Within DFT (PBE), rhombohedral ordered Ga0.5Al0.5Sb [R3m] (under +3.38% shear between [1-100] and [11-20]) (remark: doubtful: the gap is so narrow that the bands may be crossed or inverted) is found to have a computed band gap of 0.09 eV.